Relaxed structures from a DFT study of Tc on Zn's site in ZnO (P63mc)

They can include metastable forms and reference structures, such as a clean host or a free molecule. Learned potentials proposed many of the starting structures, and made any amorphous part.

A periodic cell (O150TcZn149, charge +3, net moment 2 μB), relaxed in r2SCAN:
300
Lattice="16.1778 0 0 -8.0889 14.0103 0 0 0 15.6339" pbc="T T T"
Zn 6.504 1.888 0.003
Zn 12.906 1.888 0.003
Zn -1.628 4.692 -0.001
Zn 1.616 4.695 0.012
Zn 4.861 4.692 -0.001
Zn 9.705 7.432 0.003
Zn -3.223 7.454 -0.001
Zn 6.455 7.454 -0.001
Zn -1.597 10.262 0.012
Zn 4.83 10.262 0.012
Zn 0.021 13.073 -0.001
Zn 3.211 13.073 -0.001
Zn -0.127 1.966 0.091
Zn 3.36 1.966 0.091
Zn -4.833 10.116 0.091
Zn 8.066 10.116 0.091
Zn -3.089 13.136 0.091
Zn 6.322 13.136 0.091
O -6.473 13.076 1.709
O -0.003 1.858 2.019
O 3.236 1.858 2.019
O 6.465 1.865 1.972
O 9.705 1.866 1.965
O 12.946 1.865 1.972
O -1.614 4.664 1.971
O 1.616 4.663 1.98
O 4.847 4.664 1.971
O 8.086 4.671 1.965
O 11.325 4.671 1.965
O -3.239 7.48 1.971
O -0.003 7.471 1.97
O 3.236 7.471 1.97
O 6.472 7.48 1.971
O 9.705 7.478 1.972
O -4.864 10.278 2.019
O -1.626 10.278 1.98
O 1.616 10.276 1.97
O 4.858 10.278 1.98
O 8.097 10.278 2.019
O -3.245 13.083 2.019
O -0.009 13.075 1.971
O 3.242 13.075 1.971
O 6.478 13.083 2.019
Zn 1.616 0.946 2.623
Zn 8.094 0.936 2.607
Zn 11.316 0.936 2.607
Zn 6.474 3.741 2.607
Zn 9.705 3.736 2.598
Zn 12.936 3.741 2.607
Zn -0.002 3.762 2.639
Zn 3.235 3.762 2.639
Zn -1.618 6.539 2.605
Zn 1.616 6.545 2.606
Zn 4.851 6.539 2.605
Zn 8.085 6.532 2.607
Zn 11.325 6.532 2.607
Zn -3.215 9.327 2.639
Zn 0.005 9.337 2.606
Zn 3.228 9.337 2.606
Zn 6.448 9.327 2.639
Zn -4.844 12.136 2.623
Zn -1.597 12.131 2.639
Zn 1.616 12.142 2.605
Zn 4.829 12.131 2.639
Zn 8.077 12.136 2.623
Zn 4.879 0.95 2.664
Zn 14.532 0.95 2.664
Zn 9.705 9.309 2.664
O 1.616 0.901 4.582
O 4.851 0.934 4.619
O 8.085 0.933 4.578
O 11.325 0.933 4.578
O 14.56 0.934 4.619
O 0.003 3.732 4.602
O 3.23 3.732 4.602
O 6.468 3.735 4.578
O 9.705 3.736 4.572
O 12.943 3.735 4.578
O -1.62 6.538 4.577
O 1.616 6.537 4.578
O 4.853 6.538 4.577
O 8.088 6.541 4.578
O 11.323 6.541 4.578
O -3.239 9.346 4.602
O -0.002 9.341 4.578
O 3.235 9.341 4.578
O 6.471 9.346 4.602
O 9.705 9.342 4.619
O -1.625 12.141 4.602
O 1.616 12.144 4.577
O 4.858 12.141 4.602
O -4.883 12.159 4.582
O 8.116 12.159 4.582
Zn 0 1.872 5.225
Zn 3.233 1.872 5.225
Zn 6.484 1.877 5.224
Zn 9.705 1.871 5.205
Zn 12.926 1.877 5.224
Zn -1.626 4.674 5.215
Zn 1.616 4.683 5.227
Zn 4.859 4.674 5.215
Zn 8.09 4.669 5.205
Zn 11.321 4.669 5.205
Zn -3.237 7.465 5.215
Zn -0.001 7.472 5.207
Zn 3.234 7.472 5.207
Zn 6.47 7.465 5.216
Zn 9.705 7.456 5.224
Zn -4.85 10.273 5.225
Zn -1.609 10.268 5.227
Zn 1.616 10.274 5.207
Zn 4.841 10.268 5.227
Zn 8.083 10.274 5.225
Zn -3.234 13.073 5.225
Zn 0.005 13.08 5.216
Zn 3.228 13.08 5.216
Zn 6.467 13.073 5.225
Zn -6.472 13.076 5.304
O -0.004 1.872 7.205
O 3.237 1.872 7.205
O 6.474 1.871 7.197
O 9.705 1.87 7.181
O 12.937 1.871 7.197
O -1.623 4.671 7.19
O 1.616 4.67 7.2
O 4.856 4.671 7.19
O 8.089 4.67 7.181
O 11.322 4.67 7.181
O -3.239 7.468 7.19
O -0.002 7.472 7.183
O 3.235 7.472 7.183
O 6.471 7.468 7.19
O 9.705 7.468 7.197
O -4.853 10.27 7.205
O -1.619 10.274 7.2
O 1.616 10.275 7.182
O 4.852 10.274 7.2
O 8.086 10.27 7.205
O -3.232 13.077 7.205
O 0.001 13.08 7.19
O 3.232 13.08 7.19
O 6.465 13.077 7.205
O -6.472 13.076 7.307
Zn 4.867 0.943 7.816
Zn 8.096 0.937 7.815
Zn 11.315 0.937 7.815
Zn 14.544 0.943 7.816
Zn 1.617 0.994 7.818
Zn 6.476 3.742 7.815
Zn 9.705 3.736 7.807
Zn 12.934 3.742 7.815
Zn -0.008 3.756 7.818
Zn 3.241 3.755 7.818
Zn -1.616 6.54 7.811
Zn 1.616 6.546 7.811
Zn 4.849 6.54 7.811
Zn 8.086 6.53 7.815
Zn 11.325 6.53 7.815
Zn -3.224 9.325 7.818
Zn 0.006 9.336 7.811
Zn 3.227 9.336 7.811
Zn 6.457 9.325 7.818
Zn 9.705 9.324 7.816
Zn -4.803 12.112 7.818
Zn -1.599 12.139 7.818
Zn 1.616 12.139 7.811
Zn 4.832 12.139 7.818
Zn 8.036 12.112 7.818
O 4.855 0.936 9.804
O 8.089 0.933 9.794
O 11.322 0.933 9.794
O 14.556 0.936 9.804
O -0.001 3.742 9.801
O 3.234 3.742 9.801
O 6.469 3.738 9.794
O 9.705 3.736 9.786
O 12.941 3.738 9.794
O -1.616 6.54 9.79
O 1.616 6.541 9.79
O 4.848 6.54 9.79
O 8.086 6.538 9.794
O 11.325 6.538 9.794
O -3.232 9.337 9.801
O 0.001 9.339 9.79
O 3.232 9.339 9.79
O 6.465 9.337 9.801
O 9.705 9.337 9.804
O -1.614 12.14 9.801
O 1.616 12.138 9.79
O 4.847 12.14 9.801
O 1.616 0.956 9.855
O -4.836 12.131 9.855
O 8.068 12.131 9.855
Zn -6.472 13.076 10.009
Zn -0.04 1.899 10.42
Zn 3.273 1.899 10.42
Zn 6.488 1.878 10.415
Zn 9.705 1.873 10.412
Zn 12.923 1.879 10.415
Zn -1.628 4.68 10.413
Zn 1.616 4.685 10.414
Zn 4.861 4.68 10.413
Zn 8.092 4.668 10.412
Zn 11.319 4.668 10.412
Zn -3.232 7.46 10.413
Zn 0.001 7.474 10.412
Zn 3.232 7.474 10.412
Zn 6.465 7.46 10.413
Zn 9.705 7.451 10.415
Zn -4.847 10.225 10.42
Zn 8.08 10.225 10.42
Zn -1.607 10.267 10.414
Zn 1.616 10.271 10.412
Zn 4.84 10.267 10.414
Zn -3.191 13.094 10.42
Zn 0.012 13.079 10.413
Zn 3.221 13.079 10.413
Zn 6.423 13.094 10.42
O -0.012 1.864 12.422
O 3.245 1.864 12.422
O 6.473 1.87 12.4
O 9.705 1.871 12.393
O 12.938 1.87 12.4
O -1.623 4.669 12.396
O 1.616 4.665 12.399
O 4.856 4.669 12.396
O 8.09 4.669 12.393
O 11.321 4.669 12.393
O -3.24 7.47 12.396
O -0.002 7.472 12.392
O 3.235 7.472 12.392
O 6.473 7.47 12.396
O 9.705 7.468 12.4
O -4.863 10.267 12.422
O -1.624 10.277 12.399
O 1.616 10.275 12.392
O 4.856 10.277 12.399
O 8.096 10.267 12.422
O -3.235 13.088 12.422
O -0.001 13.08 12.396
O 3.233 13.08 12.396
O 6.467 13.088 12.422
Zn 1.616 1.022 12.925
Zn -4.778 12.098 12.925
Zn 8.011 12.098 12.925
Zn 8.098 0.937 13.017
Zn 11.312 0.937 13.017
Zn 4.884 0.952 13.036
Zn 14.527 0.952 13.036
Zn 6.478 3.744 13.017
Zn 9.705 3.736 13.019
Zn 12.933 3.744 13.017
Zn -0.009 3.769 13.019
Zn 3.242 3.769 13.019
Zn -1.615 6.54 13.012
Zn 1.616 6.546 13.015
Zn 4.848 6.54 13.012
Zn 8.085 6.527 13.017
Zn 11.326 6.527 13.017
Zn -3.213 9.317 13.019
Zn 0.005 9.336 13.015
Zn 3.227 9.336 13.015
Zn 6.445 9.317 13.019
Zn 9.705 9.304 13.036
Zn -1.587 12.133 13.019
Zn 1.616 12.138 13.012
Zn 4.82 12.133 13.019
O -6.473 13.076 13.219
O 4.839 0.927 15.021
O 8.084 0.925 14.998
O 11.326 0.925 14.998
O 14.571 0.927 15.021
O 0.008 3.736 15.002
O 3.225 3.736 15.002
O 6.461 3.738 14.998
O 9.705 3.736 14.998
O 12.95 3.738 14.998
O -1.611 6.543 14.993
O 1.616 6.538 14.994
O 4.844 6.543 14.993
O 8.081 6.545 14.998
O 11.329 6.545 14.998
O -3.233 9.349 15.002
O -0.002 9.34 14.994
O 3.234 9.34 14.994
O 6.465 9.349 15.002
O 9.705 9.355 15.021
O -1.624 12.134 15.002
O 1.616 12.133 14.993
O 4.857 12.134 15.002
O 1.616 0.902 15.155
O -4.883 12.158 15.154
O 8.115 12.159 15.155
Tc -6.472 13.076 15.349
Zn 9.705 1.87 15.625
Zn 8.089 4.669 15.625
Zn 11.322 4.669 15.625
Zn 0.005 7.476 15.63
Zn 3.228 7.476 15.63
Zn 1.616 10.267 15.63

A periodic cell (O150TcZn149, charge +3, net moment 2 μB), relaxed in HSEsol:
300
Lattice="16.0773 0 0 -8.0386 13.9233 0 0 0 15.5023" pbc="T T T"
Zn 6.465 1.877 0
Zn 12.825 1.877 0
Zn 1.606 4.665 0.009
Zn 9.645 7.384 0
Zn -1.588 10.199 0.009
Zn 4.801 10.199 0.009
Zn -0.13 1.954 0.09
Zn 3.343 1.954 0.09
Zn -4.805 10.05 0.09
Zn 8.018 10.05 0.09
Zn -3.068 13.058 0.09
Zn 6.281 13.059 0.09
O -6.432 12.995 1.692
O -0.003 1.847 2.004
O 3.216 1.847 2.004
O 6.424 1.854 1.956
O 9.645 1.855 1.95
O 12.866 1.854 1.956
O -1.604 4.635 1.955
O 1.606 4.634 1.965
O 4.817 4.635 1.955
O 8.036 4.642 1.95
O 11.254 4.642 1.95
O -3.219 7.433 1.955
O -0.003 7.425 1.955
O 3.216 7.425 1.955
O 6.432 7.433 1.955
O 9.645 7.432 1.956
O -4.834 10.213 2.004
O -1.615 10.214 1.965
O 1.606 10.212 1.955
O 4.828 10.214 1.965
O 8.047 10.213 2.004
O -3.224 13.002 2.004
O -0.009 12.994 1.955
O 3.221 12.994 1.955
O 6.437 13.002 2.004
Zn 1.606 0.943 2.6
Zn 4.849 0.944 2.64
Zn 8.044 0.93 2.583
Zn 11.246 0.93 2.583
Zn 14.441 0.944 2.64
Zn -0.002 3.74 2.615
Zn 3.215 3.74 2.615
Zn 6.434 3.718 2.583
Zn 9.645 3.713 2.574
Zn 12.856 3.718 2.583
Zn -1.608 6.498 2.581
Zn 1.606 6.505 2.582
Zn 4.821 6.498 2.581
Zn 8.035 6.491 2.583
Zn 11.255 6.491 2.583
Zn -3.194 9.268 2.615
Zn 0.005 9.279 2.582
Zn 3.208 9.279 2.582
Zn 6.407 9.268 2.615
Zn 9.645 9.251 2.64
Zn -4.812 12.06 2.6
Zn -1.586 12.055 2.615
Zn 1.606 12.066 2.581
Zn 4.798 12.055 2.615
Zn 8.025 12.06 2.6
O 1.606 0.895 4.546
O 8.035 0.927 4.541
O 11.255 0.927 4.541
O 6.428 3.712 4.541
O 9.645 3.713 4.535
O 12.862 3.712 4.541
O -1.61 6.497 4.54
O 1.606 6.496 4.541
O 4.823 6.497 4.54
O 8.038 6.5 4.541
O 11.252 6.5 4.541
O -0.002 9.283 4.541
O 3.215 9.283 4.541
O -4.853 12.084 4.546
O 1.606 12.068 4.54
O 8.066 12.084 4.546
O 4.821 0.928 4.581
O 14.469 0.928 4.581
O 0.003 3.71 4.564
O 3.21 3.71 4.564
O -3.218 9.287 4.564
O 6.431 9.287 4.564
O 9.645 9.283 4.581
O -1.614 12.065 4.564
O 4.827 12.065 4.564
Zn -0.001 1.862 5.178
Zn 3.214 1.862 5.178
Zn 6.444 1.865 5.179
Zn 9.645 1.859 5.159
Zn 12.846 1.865 5.179
Zn -1.616 4.645 5.17
Zn 4.828 4.645 5.17
Zn 8.04 4.64 5.159
Zn 11.25 4.64 5.16
Zn 1.606 4.653 5.181
Zn -3.217 7.418 5.17
Zn -0.001 7.426 5.162
Zn 3.214 7.426 5.162
Zn 6.429 7.418 5.17
Zn 9.645 7.409 5.179
Zn -4.82 10.208 5.178
Zn -1.598 10.204 5.181
Zn 1.606 10.211 5.162
Zn 4.811 10.204 5.181
Zn 8.033 10.208 5.178
Zn -3.212 12.993 5.178
Zn 0.005 12.999 5.17
Zn 3.207 12.999 5.17
Zn 6.425 12.993 5.178
Zn -6.432 12.995 5.258
O -0.006 1.861 7.144
O 3.218 1.861 7.144
O 6.434 1.859 7.139
O 9.645 1.858 7.122
O 12.856 1.859 7.139
O -1.613 4.642 7.131
O 1.606 4.641 7.141
O 4.826 4.642 7.131
O 8.039 4.641 7.122
O 11.252 4.641 7.122
O -3.218 7.422 7.131
O -0.002 7.426 7.124
O 3.215 7.426 7.124
O 6.431 7.422 7.131
O 9.645 7.421 7.139
O -4.823 10.205 7.144
O -1.609 10.211 7.141
O 1.606 10.211 7.124
O 4.822 10.211 7.141
O 8.035 10.205 7.144
O -3.211 12.997 7.144
O 0.002 12.999 7.131
O 3.211 12.999 7.131
O 6.424 12.997 7.144
O -6.432 12.995 7.255
Zn 4.837 0.937 7.749
Zn 8.046 0.931 7.747
Zn 11.244 0.931 7.747
Zn 14.454 0.937 7.749
Zn 1.606 0.993 7.745
Zn 6.436 3.719 7.747
Zn 9.645 3.713 7.74
Zn 12.854 3.719 7.747
Zn -1.606 6.5 7.744
Zn 1.606 6.506 7.744
Zn 4.819 6.5 7.744
Zn 8.035 6.489 7.747
Zn 11.255 6.489 7.747
Zn 0.006 9.278 7.744
Zn 3.207 9.278 7.744
Zn 9.645 9.265 7.749
Zn -4.769 12.035 7.745
Zn 7.981 12.035 7.745
Zn 1.606 12.063 7.744
Zn -0.009 3.733 7.75
Zn 3.221 3.733 7.75
Zn -3.203 9.266 7.75
Zn 6.416 9.266 7.75
Zn -1.588 12.063 7.75
Zn 4.801 12.063 7.75
O 4.823 0.929 9.724
O 8.038 0.927 9.714
O 11.252 0.927 9.714
O 14.467 0.929 9.724
O -0.002 3.718 9.721
O 3.214 3.718 9.721
O 6.429 3.715 9.714
O 9.645 3.713 9.706
O 12.861 3.715 9.714
O -1.606 6.5 9.71
O 1.606 6.5 9.71
O 4.818 6.5 9.71
O 8.036 6.497 9.714
O 11.254 6.497 9.714
O -3.213 9.28 9.721
O 0 9.281 9.71
O 3.212 9.281 9.71
O 6.425 9.28 9.721
O 9.645 9.28 9.724
O -1.605 12.065 9.721
O 1.606 12.063 9.71
O 4.817 12.065 9.721
O 1.606 0.951 9.769
O -4.805 12.056 9.769
O 8.018 12.056 9.769
Zn -6.432 12.995 9.887
Zn -0.038 1.886 10.33
Zn 3.25 1.886 10.33
Zn 6.447 1.867 10.325
Zn 9.645 1.861 10.323
Zn 12.843 1.867 10.325
Zn 8.042 4.639 10.323
Zn 11.249 4.639 10.323
Zn -1.617 4.651 10.323
Zn 1.606 4.655 10.325
Zn 4.83 4.651 10.323
Zn -3.212 7.414 10.323
Zn 0.001 7.427 10.323
Zn 3.212 7.427 10.323
Zn 6.425 7.414 10.323
Zn 9.645 7.406 10.325
Zn -4.817 10.164 10.33
Zn -1.597 10.204 10.325
Zn 1.606 10.208 10.323
Zn 4.81 10.204 10.325
Zn 8.03 10.164 10.33
Zn -3.173 13.012 10.33
Zn 0.011 12.997 10.323
Zn 3.201 12.997 10.323
Zn 6.386 13.012 10.33
O -0.009 1.851 12.32
O 3.222 1.851 12.32
O 6.432 1.858 12.297
O 9.645 1.859 12.291
O 12.858 1.858 12.297
O -1.612 4.64 12.293
O 1.606 4.635 12.297
O 4.825 4.64 12.293
O 8.04 4.64 12.291
O 11.25 4.64 12.291
O -3.22 7.424 12.293
O -0.002 7.426 12.29
O 3.215 7.426 12.29
O 6.433 7.424 12.293
O 9.645 7.423 12.297
O -4.833 10.207 12.32
O -1.614 10.214 12.297
O 1.606 10.211 12.29
O 4.827 10.213 12.297
O 8.046 10.207 12.32
O -3.218 13.005 12.32
O -0.001 12.999 12.293
O 3.214 12.999 12.293
O 6.431 13.005 12.32
Zn 1.606 1.014 12.822
Zn -4.75 12.024 12.822
Zn 7.963 12.024 12.822
Zn 4.852 0.946 12.923
Zn 8.048 0.931 12.905
Zn 11.242 0.931 12.905
Zn 14.438 0.946 12.923
Zn -0.009 3.744 12.908
Zn 3.222 3.744 12.908
Zn 6.437 3.72 12.905
Zn 9.645 3.713 12.907
Zn 12.853 3.72 12.905
Zn -1.605 6.5 12.901
Zn 1.606 6.505 12.904
Zn 4.818 6.5 12.901
Zn 8.035 6.487 12.905
Zn 11.255 6.487 12.905
Zn 9.645 9.248 12.923
Zn -3.194 9.26 12.908
Zn 0.005 9.279 12.904
Zn 3.208 9.279 12.904
Zn 6.406 9.26 12.908
Zn -1.578 12.058 12.908
Zn 1.606 12.063 12.901
Zn 4.791 12.058 12.908
O -6.432 12.995 13.127
O 4.811 0.922 14.895
O 8.034 0.92 14.874
O 11.256 0.92 14.874
O 14.479 0.922 14.895
O 0.008 3.711 14.878
O 3.205 3.711 14.878
O 6.421 3.715 14.874
O 9.645 3.713 14.874
O 12.869 3.715 14.874
O -1.601 6.502 14.868
O 1.606 6.497 14.87
O 4.814 6.502 14.868
O 8.031 6.504 14.874
O 11.259 6.504 14.874
O -3.214 9.291 14.878
O -0.002 9.283 14.87
O 3.215 9.283 14.87
O 6.427 9.291 14.878
O 9.645 9.295 14.895
O -1.615 12.06 14.878
O 1.606 12.058 14.868
O 4.828 12.06 14.878
O 1.606 0.881 15.035
O -4.865 12.09 15.035
O 8.078 12.09 15.035
Tc -6.432 12.995 15.222
Zn 9.645 1.858 15.492
Zn 8.039 4.64 15.492
Zn 11.251 4.64 15.492
Zn -1.617 4.663 15.498
Zn 4.83 4.663 15.498
Zn -3.202 7.408 15.498
Zn 0.005 7.43 15.496
Zn 3.208 7.43 15.496
Zn 6.415 7.408 15.498
Zn 1.606 10.203 15.496
Zn 0.022 12.992 15.498
Zn 3.191 12.992 15.498

A periodic cell (O150TcZn149, charge +2, net moment 1 μB), relaxed in HSEsol:
300
Lattice="16.0773 0 0 -8.0386 13.9233 0 0 0 15.5023" pbc="T T T"
Zn 6.447 1.872 0
Zn 12.838 1.87 0.001
Zn -1.613 4.65 -0.001
Zn 1.605 4.655 0.006
Zn -3.203 7.405 0
Zn 9.641 7.404 0
Zn -1.589 10.2 0.01
Zn 4.809 10.205 0.006
Zn 0.024 12.994 0
Zn 3.205 12.995 -0.001
Zn -0.082 1.915 0.072
Zn 3.276 1.914 0.063
Zn -4.803 10.072 0.08
Zn 8.019 10.129 0.063
Zn -3.085 13.046 0.08
Zn 6.339 13.036 0.072
O -6.428 12.993 1.749
O -0.004 1.851 2.003
O 3.216 1.851 1.993
O 6.426 1.854 1.958
O 9.644 1.856 1.955
O 12.862 1.856 1.96
O -1.605 4.637 1.96
O 1.606 4.637 1.964
O 4.818 4.638 1.959
O 8.036 4.643 1.954
O 11.253 4.643 1.955
O -3.217 7.431 1.96
O -0.002 7.425 1.958
O 3.216 7.425 1.957
O 6.431 7.432 1.959
O 9.645 7.431 1.958
O -4.827 10.209 2.002
O -1.611 10.212 1.967
O 1.607 10.212 1.958
O 4.826 10.213 1.964
O 8.044 10.212 1.993
O -3.217 12.998 2.002
O -0.005 12.993 1.96
O 3.22 12.994 1.96
O 6.434 13.001 2.003
Zn 1.608 0.901 2.567
Zn 4.838 0.941 2.623
Zn 8.041 0.929 2.583
Zn 11.248 0.93 2.582
Zn 14.449 0.94 2.623
Zn 0 3.728 2.606
Zn 3.213 3.727 2.603
Zn 6.432 3.717 2.582
Zn 9.645 3.714 2.576
Zn 12.857 3.717 2.582
Zn -1.607 6.497 2.583
Zn 1.608 6.501 2.582
Zn 4.822 6.498 2.581
Zn 8.036 6.494 2.582
Zn 11.254 6.494 2.583
Zn -3.198 9.273 2.612
Zn 0.006 9.279 2.583
Zn 3.212 9.28 2.582
Zn 6.417 9.277 2.603
Zn 9.642 9.263 2.623
Zn -4.841 12.077 2.578
Zn -1.591 12.056 2.612
Zn 1.609 12.066 2.583
Zn 4.81 12.059 2.606
Zn 8.062 12.079 2.567
O 1.607 0.901 4.535
O 8.036 0.928 4.543
O 11.253 0.928 4.543
O 6.429 3.712 4.543
O 9.645 3.713 4.538
O 12.861 3.713 4.543
O -1.609 6.497 4.544
O 1.607 6.498 4.543
O 4.823 6.497 4.542
O 8.038 6.499 4.543
O 11.253 6.499 4.543
O 0 9.282 4.545
O 3.215 9.282 4.543
O -4.845 12.079 4.54
O 1.607 12.068 4.544
O 8.062 12.08 4.535
O 4.823 0.928 4.572
O 14.467 0.93 4.573
O 0.002 3.713 4.561
O 3.212 3.711 4.558
O -3.215 9.285 4.565
O 6.43 9.285 4.558
O 9.646 9.282 4.572
O -1.61 12.065 4.565
O 4.824 12.065 4.561
Zn 0.004 1.857 5.161
Zn 3.209 1.858 5.163
Zn 6.44 1.863 5.174
Zn 9.645 1.859 5.161
Zn 12.85 1.863 5.174
Zn -1.613 4.643 5.168
Zn 4.827 4.644 5.167
Zn 8.039 4.641 5.161
Zn 11.251 4.64 5.161
Zn 1.607 4.65 5.175
Zn -3.216 7.419 5.17
Zn 0 7.425 5.163
Zn 3.215 7.426 5.162
Zn 6.43 7.421 5.167
Zn 9.645 7.414 5.174
Zn -4.821 10.212 5.168
Zn -1.599 10.205 5.179
Zn 1.608 10.211 5.163
Zn 4.815 10.206 5.175
Zn 8.034 10.215 5.163
Zn -6.432 12.996 5.228
Zn -3.216 12.992 5.168
Zn 0.005 12.999 5.17
Zn 3.211 12.999 5.168
Zn 6.432 12.991 5.161
O -0.003 1.86 7.133
O 3.217 1.86 7.134
O 6.434 1.859 7.137
O 9.645 1.858 7.125
O 12.857 1.859 7.136
O -1.613 4.642 7.131
O 1.607 4.642 7.137
O 4.826 4.642 7.13
O 8.039 4.641 7.125
O 11.252 4.641 7.125
O -3.217 7.421 7.133
O -0.001 7.425 7.127
O 3.215 7.426 7.126
O 6.431 7.422 7.13
O 9.646 7.422 7.137
O -4.822 10.207 7.139
O -1.607 10.21 7.141
O 1.608 10.211 7.127
O 4.822 10.21 7.137
O 8.036 10.206 7.134
O -3.212 12.995 7.139
O 0.003 12.999 7.133
O 3.212 12.999 7.131
O 6.426 12.996 7.133
O -6.43 12.994 7.222
Zn 4.832 0.936 7.743
Zn 8.044 0.931 7.749
Zn 11.247 0.931 7.748
Zn 14.459 0.934 7.741
Zn 1.607 0.979 7.736
Zn -0.006 3.726 7.745
Zn 3.22 3.727 7.746
Zn 6.435 3.718 7.747
Zn 9.645 3.713 7.743
Zn 12.856 3.717 7.748
Zn -1.605 6.498 7.745
Zn 1.608 6.503 7.746
Zn 4.82 6.499 7.744
Zn 8.036 6.491 7.747
Zn 11.254 6.491 7.749
Zn -3.206 9.269 7.747
Zn 0.006 9.279 7.747
Zn 3.211 9.279 7.746
Zn 6.421 9.271 7.746
Zn 9.644 9.271 7.743
Zn -4.781 12.042 7.741
Zn 7.994 12.042 7.736
Zn -1.592 12.064 7.747
Zn 1.608 12.064 7.745
Zn 4.808 12.065 7.745
O 1.607 0.946 9.75
O 4.822 0.93 9.717
O 8.038 0.928 9.715
O 11.252 0.928 9.714
O 14.468 0.929 9.714
O -0.001 3.717 9.714
O 3.214 3.717 9.715
O 6.429 3.714 9.714
O 9.645 3.713 9.709
O 12.861 3.714 9.714
O -1.605 6.498 9.711
O 1.608 6.499 9.712
O 4.82 6.499 9.71
O 8.036 6.498 9.714
O 11.254 6.498 9.715
O -3.211 9.279 9.717
O 0.002 9.281 9.713
O 3.214 9.281 9.712
O 6.427 9.281 9.715
O 9.644 9.282 9.717
O -1.602 12.064 9.717
O 1.608 12.064 9.711
O 4.819 12.065 9.714
O 8.023 12.058 9.75
O -4.808 12.058 9.761
Zn -6.433 12.996 9.958
Zn -0.03 1.88 10.331
Zn 3.242 1.881 10.333
Zn 6.441 1.864 10.328
Zn 9.646 1.86 10.327
Zn 12.851 1.863 10.327
Zn -1.614 4.647 10.325
Zn 4.827 4.649 10.325
Zn 8.04 4.64 10.326
Zn 11.25 4.639 10.327
Zn 1.606 4.65 10.327
Zn -3.212 7.415 10.326
Zn 0.002 7.426 10.327
Zn 3.213 7.427 10.326
Zn 6.426 7.418 10.325
Zn 9.645 7.412 10.328
Zn -4.817 10.167 10.328
Zn -1.598 10.205 10.327
Zn 1.608 10.208 10.327
Zn 4.814 10.207 10.327
Zn 8.03 10.175 10.333
Zn -3.176 13.011 10.328
Zn 0.011 12.997 10.326
Zn 3.207 12.997 10.325
Zn 6.395 13.009 10.331
O -0.011 1.858 12.306
O 3.221 1.858 12.308
O 6.429 1.856 12.298
O 9.645 1.859 12.294
O 12.86 1.857 12.297
O -1.612 4.64 12.294
O 1.606 4.637 12.297
O 4.825 4.641 12.293
O 8.039 4.641 12.293
O 11.251 4.641 12.294
O -3.217 7.421 12.294
O -0.001 7.425 12.293
O 3.215 7.426 12.293
O 6.431 7.424 12.293
O 9.645 7.427 12.298
O -4.824 10.197 12.309
O -1.61 10.212 12.298
O 1.608 10.211 12.293
O 4.826 10.214 12.297
O 8.04 10.204 12.308
O -3.205 13.003 12.309
O 0.003 12.999 12.294
O 3.214 12.999 12.294
O 6.424 13.004 12.306
Zn -4.749 12.024 12.825
Zn 4.839 0.942 12.923
Zn 8.044 0.931 12.91
Zn 11.247 0.932 12.91
Zn 14.449 0.94 12.925
Zn 1.604 1.02 12.884
Zn -0.009 3.735 12.913
Zn 3.221 3.738 12.911
Zn 6.435 3.718 12.908
Zn 9.645 3.714 12.911
Zn 12.855 3.717 12.91
Zn -1.605 6.496 12.907
Zn 1.608 6.502 12.908
Zn 4.82 6.499 12.907
Zn 8.036 6.491 12.908
Zn 11.254 6.491 12.91
Zn -3.194 9.26 12.912
Zn 0.006 9.278 12.909
Zn 3.211 9.28 12.908
Zn 6.412 9.265 12.911
Zn 9.642 9.262 12.923
Zn 7.957 12.024 12.884
Zn -1.578 12.059 12.912
Zn 1.61 12.064 12.907
Zn 4.799 12.063 12.913
O -6.421 12.989 13.035
O 4.805 0.922 14.893
O 8.031 0.923 14.878
O 11.253 0.924 14.877
O 14.474 0.925 14.894
O 0.005 3.707 14.881
O 3.207 3.707 14.879
O 6.422 3.715 14.875
O 9.643 3.714 14.877
O 12.865 3.716 14.877
O -1.601 6.496 14.873
O 1.608 6.496 14.874
O 4.819 6.5 14.873
O 8.033 6.504 14.875
O 11.255 6.506 14.878
O -3.207 9.281 14.881
O 0.002 9.281 14.875
O 3.217 9.282 14.874
O 6.431 9.292 14.879
O 9.643 9.301 14.893
O -1.603 12.06 14.881
O 1.612 12.061 14.873
O 4.831 12.065 14.881
O 1.588 0.922 14.967
O -4.796 12.051 14.992
O 8.033 12.087 14.967
Tc -6.375 12.962 15.171
Zn 9.643 1.859 15.495
Zn 8.036 4.642 15.494
Zn 11.25 4.642 15.495
Zn 4.824 4.653 15.5
Zn 0.005 7.426 15.498
Zn 3.211 7.428 15.498
Zn 6.421 7.418 15.5
Zn 1.61 10.205 15.498
